beta-BeO, Cu interstitial defect
functional: HSE06
remark: further charges may be stable
(2+/+) level relative to the valence band maximum: 2.65 eV
(2+/+) level's depth below the conduction band minimum: 6.48 eV
(+/−) level relative to the valence band maximum: 6.92 eV
(+/−) level's depth below the conduction band minimum: 2.22 eV

o-MgB12C2, Al-on-C substitution
functional: HSE06
(3+/2+) level relative to the valence band maximum: 0.40 eV
(3+/2+) level's depth below the conduction band minimum: 2.54 eV
(2+/+) level relative to the valence band maximum: 0.64 eV
(2+/+) level's depth below the conduction band minimum: 2.30 eV